Computed values

| Compound | Symmetry | Method | Density of states within about 0.2 eV of the Fermi energy [states/eV per atom] | Arithmetic mean of the Voigt and Reuss shear moduli [GPa] | Hill Young's modulus EH [GPa] | C11 [GPa] | C12 [GPa] | C13 [GPa] |
|---|---|---|---|---|---|---|---|---|
| WSiAs | P4/nmm | DFT (PBEsol) | 0.505 | 85.33 | 222.1 | 243.1 | 164.5 | 138.5 |